Q: What does r²SCAN give for orthorhombic CoCuGe2 in #31?
A: The mean atomic volume is 13.7 A^3/atom.